[r²SCAN+rVV10] ZB Zn₀.₆₇Mg₀.₃₃O containing zirconium dopants on 2.08% of cation sites and compensating cation vacancies at a site fraction of 2.08%, relaxed lattice parameters and positions (zero stress), one Zn₃₀Mg₁₆ZrO₄₈ SQS, no configurational averaging: effective coordination number of zinc = 4.0, average bond length l_av of Zn = 1.970 Å, effective coordination number of magnesium = 4.0, average bond length l_av of Mg = 1.956 Å, effective coordination number of zirconium = 3.9, average bond length l_av of Zr = 1.972 Å